Simulation summary

Ag1 Mg2 Sc1 Te4 (I-42m, #121) | r²SCAN | modulus of elasticity in shear 10 GPa | E-modulus 28 GPa